Crystal, System, Theory, Remark, Result
Si0.5Ge0.5(100) 2×1 with a single H bonded to each dimer atom, "etch step (*Ge)2Ge(OH)2 + H2O(g) + H2O(g) → (*Ge)Ge(OH)3 + *GeH + H2O(g) (H2O breaking the Ge-Ge back bond, with a second H2O as the proton's relay; once the site has reacted with 1 H2O), 1.22 nm² surface cell", r2SCAN+rVV10, this method missed its lab check on barriers; a lower path may exist; one random arrangement of the alloy, "energy barrier from the adsorbed state 2.19 eV; transition-state energy relative to the separated reactants 1.12 eV; barrier for the reverse step, starting from the adsorbed products 1.38 eV"
amorphous SiO2 surface with a Si-CH3 density of 4.1 nm⁻², "reaction Mo(CO)6 → MoC6O6(CH3)* (in which the surface's Si-C bond parts, with what it took from the surface in brackets), 1.45 nm² supercell", rev-vdW-DF2//r2SCAN+rVV10, r2SCAN+rVV10 missed its lab check on barriers; may include the release of crowding strain; one patch of a glass that a learned potential made; the slab may have a lower form, reaction barrier from the adsorbed state 3.37 eV; transition-state energy relative to the separated reactants 2.91 eV
"H-capped silicon (100)-(2×1) surface, one H on each atom of the dimers", "reaction Si-H* + MoOCl4 → Si-Cl* + MoHOCl3, 1.18 nm² supercell", r2SCAN+rVV10, this method missed its lab check on barriers; an electron probably moves on adsorption, reaction barrier from the adsorbed state 0.86 eV
Mo(110) (clean surface), "reaction HexSH → C6H13* + S* + H* (in which further bonds part too; HexSH = hexanethiol), 1.12 nm² supercell", r2SCAN+rVV10, this method missed its lab check on barriers; crowded by its periodic images, reaction barrier from the adsorbed state 0.74 eV; transition-state energy relative to the separated reactants -1.52 eV
bare Cu(111), "reaction B2H6 → H* + B2H5* (dissociative adsorption), 0.88 nm² cell", rev-vdW-DF2//r2SCAN+rVV10, r2SCAN+rVV10 missed its lab check on barriers, "energy barrier measured from the adsorbed state 0.48 eV; transition-state energy relative to the separated reactants 0.37 eV; reverse barrier 0.60 eV; maximum uphill energy along the reaction pathway, from any state to any later one 0.48 eV"
hydroxylated hexagonal La2O3(0001) at a coverage of 10.0 OH per nm², "reaction O-Hf(NMe2)3* + H2O → O-Hf(NMe2)2(OH)* + HNMe2 (co-reactant's ligand exchange; following O-H* + Hf(NMe2)4 → O-Hf(NMe2)3* + HNMe2; the grafted Hf is bonded to one O and two OH of the surface), 1.20 nm² surface cell", RPBE//r2SCAN+rVV10, r2SCAN+rVV10 missed its lab check on barriers; a higher saddle may lie on the way; the saddle covers only a later part of the step, "Ea from the start of the path 0.92 eV; transition-state energy relative to the separated reactants 0.00 eV; ΔE‡_rev (adsorbed products) 0.00 eV; maximum uphill energy along the full pathway through desorption, from any state to any later one 0.92 eV"
Cl-covered NiAl(110) (4.3 Cl/nm² on the terrace), "etch step *AlCl2 + *Cl → AlCl3(g) (the Al is an adatom, and takes Cl from the terrace), 0.92 nm² surface cell", rev-vdW-DF2//r2SCAN+rVV10, not checked against measurements, "activation energy Ea 0.26 eV; barrier for the reverse step, starting from the adsorbed products 0.35 eV; effective activation energy Ea,eff (largest uphill climb from any state to a later one, desorption included) 1.80 eV"
(100) face of β-ZrF4, "ligand transfer F* + Si(CH3)4 → CH3* + SiF(CH3)3, which hands CH3 to a top Zr atom (originally bonded to 6 F), 1.54 nm² surface cell", HSE06-D3(BJ)//r2SCAN+rVV10, r2SCAN+rVV10 missed its lab check on barriers; a lower path may exist, "energy barrier from the adsorbed state 1.56 eV; transition-state energy relative to the separated reactants 1.03 eV; barrier for the reverse step, starting from the adsorbed products 1.28 eV; effective activation energy Ea,eff (largest uphill climb from any state to a later one, desorption included) 1.56 eV"
LaF3(0001) surface, "ligand transfer F* + TiCl4 → Cl* + TiFCl3, which hands Cl to a top La atom (originally bonded to 9 F), 1.33 nm² surface cell", ωB97M-V//r2SCAN+rVV10, r2SCAN+rVV10 missed its lab check on barriers; a higher saddle may lie on the way; other bonds change too; the saddle may be that of another motion, "energy barrier from the adsorbed state 0.41 eV; transition-state energy relative to the separated reactants -0.93 eV; barrier for the reverse step, starting from the adsorbed products 0.83 eV; effective activation energy Ea,eff (largest uphill climb from any state to a later one, desorption included) 1.29 eV"
clean (11-20)-oriented GaN surface, "reaction SiH4(g) → SiH3* + H* (dissociative adsorption; SiH3 goes to the N atom and H to the Ga atom) at two bonded surface atoms (bare Ga and bare N), 1.14 nm² surface cell", r2SCAN+rVV10, this method missed its lab check on barriers, "energy barrier measured from the adsorbed state 0.45 eV; transition-state energy relative to the separated reactants -0.25 eV; reverse barrier 1.66 eV; maximum uphill energy along the reaction pathway, from any state to any later one 0.45 eV"
"a-Si3N4 (NH2 areal density = 4.3 nm⁻², NH areal density = 4.3 nm⁻²)", "etch step (*N)2(*NH)Si(NH2) + HF(g) → (*N)2(*NH)SiF + NH3(g) (HF replacing NH2), Si site, reactant r(Si-N) = 1.71, 1.71, 1.81, 1.85 Å, rupture of the 1.71 Å bond, A_cell = 1.16 nm²", rev-vdW-DF2//r2SCAN+rVV10, "r2SCAN+rVV10 missed its lab check on barriers; its edge-sharing tetrahedra may be unusually reactive; one patch of a glass that a learned potential made; one site of one small amorphous model; other bonds change too; the surface is metastable, as it has a lower form", "activation barrier (from an intermediate) 0.87 eV; transition-state energy relative to the separated reactants 0.11 eV; reverse activation energy from an intermediate 1.87 eV; largest forward energy span between any two states of the reaction profile, including desorption 0.88 eV"
otherwise hydrogen-covered InN(0001) surface, "reaction NH3(g) + CH3* → NH2* + CH4(g) (exchange with a surface group; the molecule's H atom bonds to the surface group's C atom, and the rest of the molecule stays on the surface) at a surface In atom, fractional H surface coverage 0.75, In-H at a neighbouring site, slab supercell with 1.30 nm² surface area per side", ωB97M-V//r2SCAN+rVV10, not checked against measurements, energy barrier measured from the adsorbed state 1.60 eV; transition-state energy relative to the separated reactants -0.08 eV; ΔE‡_rev (adsorbed products) 1.13 eV
amorphous SiBCN with 8 at.% H (Si28B24N54C8H10 model), "reaction Si-N + H2O → Si-OH + H-N of one molecule with one Si-N bond, avg. over 3 typical bond sites", r2SCAN on r2SCAN+rVV10 geometries, "barely checked against measurements; the glass is a bond-switching model; this glass's gap and easiest reactions may be those of defects; probably about 0.2 eV too low, to judge by coupled cluster on molecules; many such bonds gave no path; at some sites the attacked bond doesn't fully break; at some sites it includes the molecule's move from another atom, where it may react more easily", activation energy relative to the molecule's lowest-energy state next to the bond 1.58 eV
bare TiN(100) surface, "reaction BuCN → C5H8N* + H* (by C-H scission, with the H going to the surface's N; BuCN = pentanenitrile), 1.16 nm² supercell", RPBE//r2SCAN+rVV10, r2SCAN+rVV10 missed its lab check on barriers, reaction barrier from the adsorbed state 1.24 eV; transition-state energy relative to the separated reactants 1.28 eV
"bare CoSi2(111), ending in a Si-Co-Si trilayer", "etch step SF6(g) → 3 F (each on 1 Si) + SF3 (near the surface, with no covalent bond to it), where the SF3 is held as a cation (SF6 breaking its S-F bond), 1.10 nm² cell", rev-vdW-DF2//r2SCAN+rVV10, not checked against measurements, "energy barrier from the adsorbed state 0.41 eV; transition-state energy relative to the separated reactants 0.24 eV; reverse barrier 4.51 eV; effective activation energy Ea,eff (largest uphill climb from any state to a later one) 0.41 eV"
"model native oxide of Cu: Cu2O(100), bridging OH coverage 5.6 per nm²", "reaction MoCl5 → MoCl4* + Cl*, 1.43 nm² supercell", optB88-vdW//r2SCAN+rVV10, r2SCAN+rVV10 missed its lab check on barriers; a lower path may exist; a spin crossing wasn't calculated; an electron probably moves on adsorption; includes a rearrangement of the surface, reaction barrier from the adsorbed state 0.44 eV